First-principles data

With DFT-PBEsol, we obtain for the (010) surface of Ta2WMo (Immm) (4.6 Å film) a density of states within about 0.2 eV of the Fermi level of 1.244 states/eV per atom. Calculations on a neutral Al vacancy (next to 3 C and 2 O) in Al2CO (P-6m2) (32-atom cell, from the pure elements) with DFT-PBEsol yield a formation energy of 5.9 eV.